Calculated properties

According to r2SCAN, an O atom (bonded to 4 Zn at 1.93 to 2.12 Å) in InGaZnO4 (amorphous) (quenched, defect-free, sample ID 8) (remark: such values missed their lab check; a learned potential made the glass) has a ¹⁷O quadrupole coupling constant (C_Q) of 3.42 MHz and a quadrupolar asymmetry of 0.23.